Relaxed structures from a DFT study of interstitial B at the C core of the basal 30° Shockley partial in SiC (P63mc)

They can include metastable forms and reference structures, such as a clean host or a free molecule. Learned potentials proposed many of the starting structures, and made any amorphous part.

The defect in the dipole's cell (BC448Si448, charge -1), relaxed in r2SCAN:
897
Lattice="19.1785 -20.1684 -0.681 18.2296 20.1684 0.7312 0 0 12.3107" pbc="T T T"
C 15.423 -0.34 0.019
C 19.06 -2.837 0.14
Si 20.822 -2.2 0.12
C 17.265 -17.959 0.198
Si 20.834 -17.335 0.205
C 20.902 -5.355 0.234
Si 19.111 -4.731 0.217
C 13.771 -2.902 0.211
C 24.436 -2.801 0.178
Si 15.506 -2.227 0.151
Si 26.21 -2.137 0.193
C 15.549 -15.436 0.288
C 20.884 -15.444 0.255
Si 19.111 -14.811 0.264
C 19.139 -12.916 0.292
C 24.497 -12.924 0.319
Si 15.584 -12.289 0.324
Si 20.924 -12.291 0.293
C 15.593 -10.406 0.322
C 20.933 -10.4 0.302
Si 17.371 -9.776 0.299
Si 22.715 -9.763 0.324
C 17.368 -7.886 0.278
C 22.709 -7.862 0.316
Si 15.588 -7.268 0.291
Si 20.921 -7.246 0.279
C 15.576 -5.389 0.256
Si 13.796 -4.774 0.284
Si 24.476 -4.697 0.274
C 13.804 -12.905 0.364
C 10.258 -10.389 0.43
C 26.287 -10.403 0.386
Si 12.037 -9.771 0.375
C 12.036 -7.89 0.353
Si 10.259 -7.269 0.42
Si 26.286 -7.213 0.392
C 10.262 -5.393 0.435
C 26.283 -5.3 0.357
Si 28.071 -9.771 0.453
C 28.068 -7.857 0.478
Si 8.489 -4.768 0.522
Si 29.896 -4.701 0.545
Si 10.266 -2.305 0.459
C 31.673 -5.353 0.6
C 8.499 -2.889 0.59
C 29.94 -2.803 0.605
C 10.355 -0.458 0.639
C 3.227 -2.841 0.683
Si 5.013 -2.216 0.674
Si 31.753 -2.194 0.693
C 5.097 -0.323 0.774
C 31.877 -0.299 0.841
Si 3.339 0.311 0.793
Si 8.671 0.258 0.781
Si 35.418 0.319 0.846
Si 30.141 0.343 0.912
C 3.424 2.202 0.887
C 8.831 2.14 1.022
C 30.2 2.241 1.026
Si 7.044 2.796 0.959
Si 33.736 2.844 0.965
C 7.08 4.694 1.009
Si 5.298 5.34 0.973
Si 7.109 7.86 1.045
Si 28.479 2.972 1.142
Si 10.689 5.284 1.127
Si 32.015 5.374 1.07
C 10.687 7.205 1.128
C 28.489 4.827 1.163
Si 26.709 5.422 1.24
C 26.708 7.299 1.233
Si 12.469 7.845 1.205
Si 28.487 7.907 1.174
C 12.463 9.749 1.216
Si 24.928 10.405 1.233
C 24.932 12.286 1.232
C 12.812 -0.427 1.313
C 24.999 2.253 1.312
Si 12.499 2.727 1.339
C 12.484 4.65 1.252
C 17.863 4.722 1.349
C 23.182 4.753 1.318
Si 16.071 5.34 1.318
Si 21.403 5.372 1.337
C 16.051 7.239 1.279
C 21.384 7.265 1.308
Si 17.826 7.872 1.301
Si 23.154 7.899 1.285
C 17.817 9.762 1.293
C 23.151 9.778 1.27
Si 14.247 10.384 1.262
Si 19.596 10.398 1.295
C 14.253 12.287 1.285
C 19.603 12.291 1.307
Si 12.473 12.919 1.25
Si 17.828 12.913 1.314
Si 23.162 12.915 1.279
C 17.852 14.803 1.348
C 23.18 14.797 1.316
Si 16.082 15.436 1.345
Si 25.075 0.353 1.433
C 14.333 2.17 1.401
C 19.707 2.214 1.417
Si 17.915 2.831 1.412
Si 23.224 2.865 1.366
Si 21.416 15.435 1.351
C 16.131 17.332 1.408
Si 17.922 17.963 1.429
C 18.06 -0.325 1.549
C 23.346 -0.298 1.518
Si 14.477 0.275 1.522
Si 19.807 0.318 1.519
C 17.997 19.858 1.509
C 19.926 -17.96 1.729
Si 18.163 -17.33 1.745
C 16.4 -2.851 1.705
C 21.736 -2.824 1.683
Si 12.886 -2.283 1.738
Si 18.154 -2.213 1.665
Si 23.504 -2.182 1.681
C 18.211 -15.441 1.797
Si 16.444 -14.807 1.826
Si 21.787 -14.814 1.804
C 21.815 -12.915 1.832
Si 18.251 -12.292 1.835
C 18.261 -10.405 1.838
Si 20.04 -9.77 1.837
C 14.702 -7.889 1.841
C 20.034 -7.874 1.82
Si 18.251 -7.256 1.81
C 18.232 -5.369 1.769
C 23.586 -5.335 1.815
Si 16.446 -4.743 1.777
Si 21.786 -4.719 1.767
C 27.209 -2.722 1.814
B 11.359 -0.353 1.819
C 16.469 -12.915 1.854
Si 12.923 -12.275 1.914
Si 23.603 -12.293 1.855
C 12.928 -10.399 1.905
C 23.609 -10.395 1.87
Si 14.705 -9.775 1.864
Si 25.394 -9.761 1.915
C 25.389 -7.848 1.92
Si 12.922 -7.272 1.879
Si 23.6 -7.231 1.859
C 12.915 -5.394 1.857
Si 27.193 -4.656 1.902
Si 9.366 -9.768 1.977
C 9.366 -7.892 1.965
Si 7.593 -7.268 2.032
Si 28.966 -7.226 2.035
Si 11.137 -4.775 1.975
C 11.116 -2.882 2.018
C 7.602 -5.393 2.065
C 28.977 -5.319 2.052
Si 5.841 -4.744 2.126
Si 29.052 -2.161 2.144
Si 32.582 -4.725 2.163
C 5.872 -2.854 2.196
C 32.631 -2.827 2.231
Si 2.351 -2.207 2.232
Si 7.656 -2.243 2.171
Si 34.43 -2.203 2.273
C 7.763 -0.353 2.316
C 2.421 -0.313 2.309
Si 0.667 0.318 2.327
Si 5.998 0.294 2.337
Si 27.635 0.55 2.346
C 34.516 -0.308 2.373
Si 32.76 0.328 2.406
Si 4.334 2.824 2.446
C 29.273 -0.294 2.456
C 6.108 2.186 2.468
C 32.841 2.218 2.499
C 4.385 4.718 2.498
Si 9.751 2.742 2.642
Si 31.09 2.861 2.567
C 9.776 4.657 2.64
C 31.123 4.749 2.615
Si 7.99 5.315 2.571
C 8.002 7.226 2.591
C 27.62 2.369 2.704
Si 29.368 5.419 2.694
C 29.376 7.296 2.704
Si 9.79 7.845 2.656
C 9.786 9.753 2.681
Si 11.569 10.388 2.746
Si 25.852 2.919 2.822
C 25.827 4.792 2.796
Si 13.385 5.312 2.789
Si 24.053 5.398 2.842
C 13.371 7.221 2.756
C 18.721 7.253 2.846
C 24.043 7.283 2.821
Si 15.15 7.858 2.806
Si 20.493 7.884 2.844
Si 25.817 7.907 2.778
C 15.142 9.754 2.806
C 20.486 9.77 2.832
C 25.816 9.78 2.763
Si 16.924 10.39 2.83
Si 22.263 10.405 2.814
C 11.57 12.298 2.774
C 16.931 12.288 2.847
C 22.269 12.293 2.82
Si 15.153 12.912 2.834
Si 20.497 12.916 2.847
C 11.569 2.148 2.918
C 22.358 2.23 2.923
Si 15.228 2.809 2.928
Si 20.577 2.846 2.942
C 15.185 4.703 2.855
C 20.527 4.735 2.886
Si 18.743 5.357 2.881
C 15.178 14.805 2.867
C 20.518 14.802 2.882
Si 18.751 15.435 2.897
C 26.056 -0.248 2.987
Si 22.449 0.335 3.036
C 17.035 2.201 2.959
C 18.795 17.329 2.957
C 15.398 -0.34 3.092
C 20.705 -0.313 3.076
Si 17.145 0.305 3.063
C 19.058 -2.838 3.219
Si 15.503 -2.223 3.235
Si 20.819 -2.201 3.199
C 17.264 -17.958 3.274
Si 20.828 -17.332 3.282
C 20.881 -15.441 3.334
Si 19.109 -14.81 3.341
C 15.573 -5.381 3.334
C 20.901 -5.356 3.313
Si 19.11 -4.731 3.296
C 13.758 -2.864 3.309
C 24.452 -2.788 3.255
Si 26.238 -2.118 3.277
C 15.549 -15.436 3.364
C 13.805 -12.905 3.441
C 19.138 -12.914 3.37
C 24.494 -12.92 3.397
Si 15.584 -12.29 3.401
Si 20.923 -12.29 3.371
C 15.594 -10.408 3.398
C 20.932 -10.399 3.38
Si 17.37 -9.775 3.377
Si 22.714 -9.764 3.402
C 12.036 -7.896 3.43
C 17.367 -7.883 3.355
C 22.708 -7.863 3.394
Si 15.587 -7.265 3.369
Si 20.921 -7.246 3.358
C 26.285 -5.3 3.433
Si 13.793 -4.761 3.372
Si 24.482 -4.691 3.351
C 10.256 -10.389 3.507
C 26.287 -10.402 3.465
Si 12.037 -9.775 3.451
Si 28.071 -9.77 3.53
Si 10.254 -7.288 3.494
Si 26.287 -7.213 3.469
C 10.251 -5.424 3.51
C 28.068 -7.856 3.555
Si 8.483 -4.781 3.606
Si 29.895 -4.702 3.627
Si 11.477 0.282 3.568
C 31.673 -5.353 3.678
C 8.476 -2.907 3.688
C 29.936 -2.805 3.695
Si 10.23 -2.277 3.675
C 3.214 -2.844 3.758
Si 4.994 -2.216 3.752
Si 31.748 -2.189 3.778
C 5.054 -0.322 3.84
C 31.858 -0.295 3.937
Si 3.312 0.314 3.862
Si 35.419 0.32 3.922
Si 8.517 0.269 3.966
Si 30.101 0.351 4.007
C 3.414 2.206 3.964
Si 7.013 2.81 4.048
Si 33.736 2.845 4.042
C 8.782 2.149 4.116
C 30.203 2.239 4.11
C 7.069 4.703 4.089
Si 5.291 5.347 4.054
Si 32.016 5.374 4.147
Si 7.108 7.861 4.124
Si 28.473 2.928 4.228
C 28.485 4.803 4.244
Si 10.692 5.295 4.205
C 10.687 7.212 4.205
C 12.498 4.692 4.329
Si 26.711 5.416 4.318
C 26.708 7.295 4.31
Si 12.471 7.847 4.281
Si 28.486 7.908 4.251
C 12.464 9.75 4.293
C 23.15 9.778 4.347
Si 14.248 10.386 4.339
Si 24.927 10.404 4.31
C 24.93 12.284 4.309
Si 12.473 12.92 4.328
C 24.999 2.262 4.386
Si 12.527 2.798 4.415
Si 23.225 2.866 4.441
C 17.864 4.722 4.425
C 23.182 4.754 4.395
Si 16.072 5.341 4.393
Si 21.403 5.373 4.414
C 16.05 7.241 4.356
C 21.383 7.265 4.385
Si 17.826 7.872 4.378
Si 23.153 7.898 4.362
C 17.817 9.762 4.371
Si 19.596 10.398 4.373
C 14.253 12.288 4.362
C 19.604 12.291 4.384
Si 17.828 12.913 4.392
Si 23.16 12.912 4.356
C 17.852 14.803 4.425
C 23.174 14.793 4.391
Si 16.082 15.436 4.422
Si 21.411 15.433 4.427
C 10.087 -0.502 4.478
Si 25.115 0.37 4.493
C 14.346 2.186 4.474
C 19.707 2.214 4.494
Si 17.915 2.831 4.488
C 16.131 17.331 4.484
Si 17.921 17.963 4.505
C 18.052 -0.324 4.625
C 23.366 -0.289 4.578
Si 14.497 0.289 4.61
Si 19.802 0.318 4.595
C 17.996 19.858 4.583
Si 18.152 -2.212 4.743
C 12.799 -0.384 4.725
C 19.922 -17.959 4.808
Si 18.161 -17.33 4.823
C 18.231 -5.369 4.847
Si 21.788 -4.718 4.844
C 16.4 -2.85 4.784
C 21.739 -2.822 4.758
Si 23.509 -2.175 4.753
C 18.21 -15.44 4.875
Si 16.442 -14.807 4.904
Si 21.782 -14.809 4.883
C 16.468 -12.914 4.933
C 21.813 -12.912 4.91
Si 18.25 -12.291 4.913
Si 23.603 -12.293 4.934
C 18.26 -10.404 4.916
C 23.609 -10.395 4.949
Si 14.708 -9.779 4.942
Si 20.039 -9.769 4.915
C 14.709 -7.898 4.918
C 20.033 -7.874 4.898
Si 18.25 -7.255 4.888
Si 23.6 -7.231 4.935
C 12.932 -5.421 4.934
C 23.587 -5.336 4.889
Si 16.446 -4.742 4.856
C 27.2 -2.732 4.895
Si 12.867 -2.269 4.863
Si 12.923 -12.275 4.991
C 12.93 -10.4 4.983
Si 25.394 -9.76 4.994
C 9.363 -7.897 5.046
C 25.39 -7.847 4.998
Si 12.932 -7.287 4.956
Si 11.154 -4.835 5.033
Si 27.191 -4.659 4.981
Si 9.364 -9.772 5.056
Si 7.59 -7.274 5.112
Si 28.966 -7.228 5.113
C 7.591 -5.403 5.144
C 28.975 -5.323 5.131
C 11.164 -3.006 5.065
Si 5.83 -4.752 5.204
Si 32.584 -4.726 5.24
Si 29.023 -2.149 5.223
C 5.836 -2.868 5.274
C 32.636 -2.83 5.307
Si 2.346 -2.208 5.312
Si 7.597 -2.241 5.253
Si 34.433 -2.203 5.35
C 7.564 -0.352 5.414
C 2.412 -0.312 5.39
C 34.525 -0.308 5.448
Si 0.66 0.318 5.406
Si 5.891 0.306 5.428
C 29.162 -0.264 5.517
Si 32.773 0.329 5.476
Si 4.318 2.835 5.528
C 6.078 2.195 5.551
C 32.846 2.219 5.576
Si 31.094 2.863 5.642
C 4.377 4.725 5.577
Si 7.996 5.309 5.648
Si 9.778 2.729 5.71
C 9.789 4.649 5.713
C 31.124 4.751 5.692
C 8.005 7.223 5.669
Si 9.791 7.847 5.735
C 27.591 2.373 5.777
Si 29.37 5.421 5.764
C 13.375 7.232 5.836
C 29.376 7.297 5.779
C 9.786 9.755 5.759
C 25.815 9.779 5.84
Si 11.569 10.389 5.824
C 11.626 2.138 5.94
Si 25.837 2.929 5.897
C 15.19 4.71 5.934
C 25.821 4.798 5.876
Si 13.393 5.329 5.871
Si 24.05 5.401 5.92
C 18.721 7.253 5.923
C 24.041 7.284 5.898
Si 15.153 7.862 5.884
Si 20.493 7.884 5.922
Si 25.816 7.906 5.855
C 15.144 9.757 5.884
C 20.486 9.77 5.91
Si 16.925 10.392 5.908
Si 22.263 10.404 5.892
C 11.57 12.298 5.851
C 16.932 12.289 5.925
C 22.269 12.292 5.898
Si 15.154 12.912 5.912
Si 20.496 12.915 5.925
C 15.179 14.805 5.945
C 25.95 -0.285 6.042
C 17.04 2.203 6.037
C 22.362 2.23 6
Si 15.236 2.816 6.007
Si 20.579 2.846 6.019
C 20.528 4.735 5.964
Si 18.744 5.358 5.958
C 20.517 14.801 5.96
Si 18.75 15.435 5.975
C 18.791 17.329 6.035
C 10.192 -0.533 6.082
C 20.713 -0.313 6.149
Si 17.151 0.306 6.148
Si 22.46 0.335 6.104
Si 27.591 0.554 6.14
C 15.41 -0.336 6.178
Si 11.859 0.234 6.226
C 19.061 -2.837 6.295
C 24.436 -2.801 6.333
Si 15.503 -2.224 6.315
Si 20.823 -2.201 6.275
Si 26.21 -2.137 6.348
C 17.264 -17.958 6.354
Si 20.824 -17.33 6.362
C 15.548 -15.436 6.443
C 20.878 -15.439 6.412
Si 19.108 -14.808 6.42
C 19.137 -12.914 6.448
Si 20.923 -12.29 6.45
C 17.367 -7.884 6.434
Si 15.588 -7.266 6.447
Si 20.921 -7.246 6.435
C 15.574 -5.385 6.413
C 20.903 -5.355 6.39
Si 19.111 -4.731 6.373
Si 24.476 -4.697 6.429
C 13.765 -2.88 6.396
C 13.804 -12.906 6.52
C 24.498 -12.925 6.474
Si 15.584 -12.29 6.48
C 15.594 -10.408 6.478
C 20.932 -10.398 6.458
C 26.287 -10.403 6.542
Si 12.037 -9.777 6.53
Si 17.371 -9.775 6.455
Si 22.714 -9.763 6.48
C 12.036 -7.899 6.507
C 22.709 -7.862 6.471
Si 26.286 -7.213 6.548
C 26.283 -5.3 6.513
Si 13.793 -4.766 6.452
C 10.257 -10.392 6.586
Si 28.071 -9.77 6.608
C 28.068 -7.856 6.634
Si 10.253 -7.29 6.576
C 10.25 -5.428 6.585
Si 10.252 -2.34 6.572
Si 8.48 -4.784 6.676
Si 29.896 -4.701 6.7
C 8.479 -2.913 6.737
C 31.674 -5.353 6.755
C 3.207 -2.846 6.84
C 29.94 -2.803 6.76
Si 4.983 -2.217 6.835
Si 31.754 -2.193 6.849
C 5.015 -0.324 6.941
Si 8.636 0.225 6.894
C 31.879 -0.298 6.996
Si 3.292 0.316 6.955
Si 35.417 0.32 7.003
C 3.406 2.208 7.046
Si 30.142 0.343 7.067
Si 7.037 2.785 7.117
Si 33.736 2.844 7.121
Si 5.298 5.339 7.13
C 8.829 2.114 7.178
C 30.201 2.241 7.182
C 7.082 4.687 7.163
Si 32.015 5.374 7.226
Si 7.11 7.859 7.202
Si 28.479 2.972 7.297
C 28.489 4.827 7.318
Si 10.696 5.294 7.282
C 10.689 7.212 7.282
Si 28.486 7.905 7.33
C 12.501 4.689 7.397
Si 26.708 5.421 7.395
C 16.052 7.243 7.434
C 26.707 7.298 7.388
Si 12.472 7.85 7.36
Si 23.153 7.898 7.44
C 12.465 9.753 7.371
C 17.818 9.763 7.449
C 23.149 9.777 7.426
Si 14.249 10.386 7.417
Si 24.927 10.402 7.389
C 14.254 12.288 7.44
C 24.929 12.282 7.389
Si 12.473 12.92 7.406
Si 23.159 12.911 7.436
C 14.354 2.187 7.55
C 24.999 2.253 7.468
Si 12.532 2.791 7.481
Si 23.224 2.865 7.521
C 17.865 4.723 7.504
C 23.182 4.753 7.474
Si 16.075 5.344 7.472
Si 21.403 5.372 7.492
C 21.383 7.264 7.463
Si 17.826 7.873 7.456
Si 19.597 10.398 7.451
C 19.604 12.291 7.463
Si 17.828 12.913 7.47
C 17.852 14.803 7.504
C 23.172 14.79 7.473
Si 16.081 15.436 7.501
Si 21.409 15.431 7.507
Si 25.075 0.353 7.587
C 19.71 2.214 7.571
Si 17.918 2.833 7.566
C 16.13 17.332 7.564
Si 17.92 17.963 7.586
C 18.064 -0.324 7.701
C 23.347 -0.298 7.672
Si 14.492 0.288 7.694
Si 19.81 0.319 7.672
C 17.996 19.858 7.667
C 21.737 -2.824 7.838
Si 18.156 -2.212 7.82
Si 23.505 -2.182 7.836
C 12.76 -0.369 7.75
C 19.923 -17.959 7.888
Si 18.162 -17.33 7.902
C 18.233 -5.369 7.924
Si 16.447 -4.743 7.933
Si 21.787 -4.719 7.922
C 16.404 -2.852 7.86
Si 12.853 -2.251 7.926
C 18.21 -15.44 7.954
Si 16.443 -14.806 7.982
Si 21.787 -14.814 7.96
C 16.469 -12.915 8.011
C 21.815 -12.915 7.987
Si 18.25 -12.291 7.991
Si 23.605 -12.295 8.01
C 18.261 -10.404 7.994
C 23.61 -10.397 8.026
Si 14.705 -9.777 8.02
Si 20.039 -9.769 7.993
C 14.703 -7.892 7.995
C 20.034 -7.874 7.976
Si 12.923 -7.277 8.032
Si 18.251 -7.256 7.966
Si 23.6 -7.231 8.015
C 12.915 -5.406 8.01
C 23.586 -5.335 7.97
C 27.209 -2.722 7.969
Si 12.923 -12.276 8.07
C 12.929 -10.4 8.061
Si 9.365 -9.77 8.136
Si 25.394 -9.761 8.071
C 9.364 -7.896 8.127
C 25.39 -7.849 8.076
Si 11.139 -4.784 8.099
Si 27.193 -4.656 8.058
C 11.124 -2.915 8.103
Si 7.591 -7.271 8.19
Si 28.967 -7.226 8.191
C 7.597 -5.4 8.222
C 28.977 -5.319 8.207
Si 5.838 -4.747 8.279
Si 32.582 -4.725 8.319
C 5.859 -2.86 8.344
Si 7.639 -2.24 8.313
Si 29.052 -2.161 8.3
C 32.631 -2.827 8.387
Si 2.347 -2.208 8.393
Si 34.43 -2.203 8.43
C 7.689 -0.358 8.414
C 2.41 -0.313 8.482
C 34.517 -0.308 8.53
Si 0.661 0.318 8.492
Si 5.966 0.292 8.467
Si 27.636 0.55 8.501
C 29.273 -0.294 8.611
Si 32.76 0.328 8.563
C 6.101 2.183 8.621
Si 4.333 2.825 8.601
C 32.842 2.218 8.655
Si 31.09 2.861 8.723
C 4.385 4.718 8.652
Si 8.002 5.305 8.723
C 8.006 7.221 8.745
Si 9.792 2.716 8.777
C 9.792 4.647 8.786
C 31.123 4.749 8.771
Si 9.792 7.846 8.812
C 9.787 9.754 8.837
C 27.619 2.369 8.86
Si 13.393 5.325 8.946
Si 29.368 5.419 8.85
C 13.374 7.229 8.913
C 29.375 7.295 8.86
Si 25.817 7.906 8.934
C 25.815 9.779 8.919
Si 11.569 10.389 8.902
C 11.57 12.298 8.929
C 11.636 2.159 9.002
Si 25.851 2.919 8.978
C 15.19 4.71 9.011
C 20.527 4.735 9.042
C 25.827 4.792 8.952
Si 18.743 5.358 9.037
Si 24.053 5.398 8.998
C 18.72 7.253 9.002
C 24.042 7.283 8.976
Si 15.153 7.861 8.963
Si 20.492 7.883 9
C 15.144 9.756 8.962
C 20.486 9.77 8.988
Si 16.925 10.391 8.986
Si 22.263 10.404 8.97
C 16.932 12.289 9.003
C 22.269 12.292 8.978
Si 15.153 12.912 8.99
Si 20.497 12.915 9.004
C 15.178 14.805 9.023
C 20.517 14.801 9.041
C 26.056 -0.247 9.142
C 17.044 2.203 9.114
C 22.359 2.23 9.079
Si 15.241 2.817 9.083
Si 20.577 2.846 9.098
Si 18.75 15.435 9.055
C 18.792 17.329 9.116
C 15.422 -0.34 9.244
C 20.707 -0.313 9.231
Si 11.801 0.255 9.229
Si 17.16 0.306 9.219
Si 22.45 0.335 9.191
C 17.265 -17.958 9.432
Si 20.833 -17.335 9.439
C 19.061 -2.838 9.374
C 24.452 -2.788 9.41
Si 15.501 -2.228 9.386
Si 20.821 -2.2 9.354
Si 26.238 -2.118 9.432
C 15.549 -15.436 9.52
C 20.883 -15.443 9.489
Si 19.111 -14.811 9.497
C 19.139 -12.916 9.525
Si 20.924 -12.292 9.527
C 20.933 -10.4 9.536
Si 17.37 -9.775 9.533
C 17.366 -7.884 9.511
C 22.708 -7.864 9.549
Si 15.586 -7.265 9.524
Si 20.921 -7.246 9.513
C 15.572 -5.384 9.488
C 20.902 -5.356 9.468
Si 13.791 -4.763 9.523
Si 19.111 -4.732 9.451
Si 24.482 -4.691 9.506
C 13.758 -2.881 9.457
C 13.805 -12.905 9.598
C 24.498 -12.925 9.552
Si 15.584 -12.29 9.557
C 15.593 -10.407 9.555
C 26.288 -10.404 9.62
Si 12.036 -9.773 9.607
Si 22.714 -9.765 9.557
C 12.034 -7.895 9.585
Si 26.287 -7.213 9.624
C 26.285 -5.3 9.588
C 10.235 -0.466 9.569
C 10.256 -10.389 9.665
Si 28.071 -9.771 9.686
C 28.068 -7.857 9.711
Si 10.257 -7.274 9.65
C 10.257 -5.405 9.659
Si 10.246 -2.25 9.66
C 31.673 -5.353 9.833
Si 8.488 -4.768 9.752
Si 29.895 -4.702 9.783
C 8.489 -2.901 9.816
C 29.936 -2.805 9.85
C 3.223 -2.842 9.916
Si 5.008 -2.217 9.907
Si 31.748 -2.189 9.933
C 5.084 -0.324 10.006
Si 8.671 0.249 9.963
Si 3.332 0.311 10.028
C 31.858 -0.295 10.093
Si 35.419 0.32 10.081
C 3.422 2.203 10.121
Si 30.101 0.351 10.162
C 8.823 2.138 10.248
Si 7.045 2.793 10.188
Si 33.736 2.845 10.198
C 7.08 4.692 10.239
Si 5.3 5.339 10.206
C 30.203 2.239 10.266
Si 32.016 5.374 10.303
Si 7.11 7.857 10.278
Si 28.473 2.928 10.384
C 28.484 4.803 10.4
Si 10.695 5.29 10.355
C 10.688 7.209 10.359
Si 12.471 7.844 10.439
Si 28.486 7.909 10.408
C 12.464 9.749 10.45
C 24.999 2.262 10.542
Si 12.536 2.792 10.539
C 12.501 4.688 10.475
Si 26.711 5.417 10.473
C 16.05 7.241 10.513
C 21.384 7.265 10.541
C 26.708 7.296 10.466
Si 17.825 7.872 10.535
Si 23.153 7.898 10.517
C 17.817 9.762 10.527
C 23.15 9.778 10.503
Si 14.248 10.385 10.495
Si 19.596 10.398 10.529
Si 24.928 10.405 10.467
C 14.253 12.287 10.518
C 19.604 12.291 10.541
C 24.931 12.285 10.468
Si 12.473 12.919 10.484
Si 17.828 12.913 10.548
Si 23.162 12.914 10.514
C 23.178 14.795 10.55
Si 25.114 0.37 10.649
C 14.359 2.187 10.625
Si 17.915 2.832 10.646
Si 23.224 2.866 10.597
C 17.863 4.722 10.583
C 23.182 4.754 10.551
Si 16.071 5.341 10.552
Si 21.403 5.373 10.57
C 17.853 14.803 10.583
Si 16.082 15.436 10.579
Si 21.415 15.434 10.584
C 16.131 17.331 10.641
C 12.814 -0.375 10.704
C 23.366 -0.289 10.734
C 19.708 2.214 10.651
Si 17.921 17.962 10.664
C 17.996 19.858 10.747
C 18.062 -0.324 10.78
Si 14.52 0.287 10.757
Si 19.807 0.318 10.751
C 16.402 -2.852 10.935
C 21.74 -2.821 10.913
Si 18.155 -2.212 10.896
Si 23.509 -2.174 10.909
C 19.928 -17.961 10.964
Si 18.164 -17.332 10.979
C 18.212 -15.442 11.031
Si 21.789 -14.815 11.037
Si 18.251 -7.256 11.043
C 18.232 -5.369 11.002
C 23.587 -5.336 11.045
Si 16.446 -4.744 11.009
Si 21.788 -4.718 10.999
Si 12.866 -2.246 10.986
Si 16.444 -14.807 11.06
C 16.469 -12.915 11.088
C 21.816 -12.916 11.065
Si 12.923 -12.274 11.147
Si 18.251 -12.292 11.068
Si 23.605 -12.295 11.088
C 12.928 -10.398 11.139
C 18.261 -10.405 11.071
C 23.61 -10.397 11.103
Si 14.705 -9.775 11.097
Si 20.04 -9.77 11.07
Si 25.394 -9.761 11.148
C 14.703 -7.891 11.073
C 20.034 -7.875 11.054
Si 12.922 -7.276 11.109
Si 23.6 -7.231 11.09
C 12.915 -5.405 11.084
Si 27.191 -4.659 11.136
C 27.2 -2.732 11.05
Si 9.367 -9.764 11.213
C 9.369 -7.885 11.203
C 25.39 -7.848 11.153
Si 11.143 -4.773 11.18
C 11.129 -2.905 11.192
Si 7.594 -7.266 11.267
Si 28.966 -7.228 11.268
C 7.603 -5.393 11.299
C 28.975 -5.323 11.286
Si 5.844 -4.743 11.357
Si 32.583 -4.726 11.396
C 5.872 -2.855 11.426
Si 7.654 -2.233 11.385
Si 29.023 -2.149 11.379
C 32.636 -2.83 11.463
Si 2.357 -2.208 11.469
Si 34.433 -2.203 11.506
C 7.75 -0.346 11.518
C 2.431 -0.313 11.552
C 34.523 -0.308 11.605
Si 0.672 0.316 11.566
Si 6.008 0.294 11.558
Si 32.771 0.329 11.631
C 29.162 -0.264 11.672
C 6.114 2.186 11.699
C 32.845 2.219 11.732
Si 4.341 2.823 11.678
C 4.388 4.717 11.73
Si 9.783 2.723 11.841
Si 31.094 2.863 11.797
C 31.124 4.751 11.848
Si 7.999 5.306 11.8
C 8.005 7.221 11.823
C 27.591 2.373 11.933
C 9.791 4.646 11.865
Si 29.37 5.422 11.919
C 29.376 7.297 11.934
Si 9.791 7.843 11.89
C 9.787 9.752 11.915
C 25.821 4.798 12.031
Si 13.383 5.308 12.031
C 13.37 7.219 11.995
Si 15.149 7.857 12.042
Si 25.818 7.908 12.011
C 15.142 9.753 12.04
C 25.817 9.782 11.996
Si 11.569 10.388 11.979
Si 22.263 10.405 12.048
C 11.57 12.297 12.007
Si 11.845 0.246 12.111
C 11.627 2.135 12.052
Si 25.837 2.929 12.052
C 15.185 4.704 12.093
C 20.528 4.735 12.12
Si 18.743 5.357 12.115
Si 24.05 5.402 12.075
C 18.721 7.253 12.08
C 24.042 7.286 12.054
Si 20.493 7.884 12.078
C 20.486 9.77 12.066
Si 16.924 10.39 12.064
C 16.931 12.287 12.081
C 22.269 12.293 12.055
Si 15.153 12.911 12.067
Si 20.497 12.916 12.081
C 15.179 14.804 12.101
C 20.52 14.803 12.117
Si 18.752 15.436 12.132
C 25.95 -0.285 12.198
C 17.036 2.202 12.195
C 22.362 2.23 12.156
Si 15.228 2.81 12.166
Si 20.579 2.846 12.176
C 18.798 17.33 12.192
C 20.713 -0.313 12.307
Si 17.156 0.304 12.301
Si 22.46 0.335 12.261
Si 27.591 0.554 12.296
